{"compound": "Ge", "system": "Ga-vacancy complex, at the measured lattice, charge -3", "method": "r²SCAN", "⟨q_Bader⟩ over 3 Ge atoms at 5.0 Å from the defect centre [e]": -0.01}
{"compound": "single interstitial Ge atom in a-Hf₄₁Si₁₁N₄₈", "system": "relaxed from the largest voids, mean over sites", "method": "r²SCAN", "remark": "a learned potential made the glass", "QTAIM charge of Ge at the equilibrium position [e]": -0.44, "QTAIM atomic volume of Ge at the equilibrium position [Å3]": 21.9, "magnetic moment on Ge at its relaxed site [μ_B]": 0, "nearest-neighbour distance from Ge at its equilibrium position [Å]": 2.09}